DFT results

DFT (PBEsol) run on Sc-Ir-Pt-Zn compound ScIrPtZn (F-43m) finished: volume per atom = 15.0 Å^3/atom